First-principles data

compound & system & functional & remark & lower limit of log10 of the uptake rate on Mo(110) over that on HfO2 (150 °C) & lower limit of log10 of the uptake rate on Mo(110) over that on HfO2 (250 °C) & upper limit of log10 of the uptake rate on Mo(110) over that on HfO2 (150 °C) & upper limit of log10 of the uptake rate on Mo(110) over that on HfO2 (250 °C) \\
\hline
bare Mo(110) versus amorphous HfO2 with 6.7 OH per nm² & initial uptake of tetrakis(dimethylamido)hafnium after the inhibitor acetylacetone (enol) (100 Pa; a full layer wherever it stays), precursor at 10 Pa & transition-state theory on rev-vdW-DF2//r2SCAN+rVV10 (no better than guessing on published processes) & this method missed its lab check on sticking probabilities; first steps on ideal surfaces, not a film's selectivity; one patch of a glass that a learned potential made; the limits are for a further step that takes 1 s or no time; this approach missed its lab check on selectivity; uptake on HfO2 may be too low; uptake on Mo(110) may be too high & -11.7 & -9.4 & -5.5 & -1.7 \\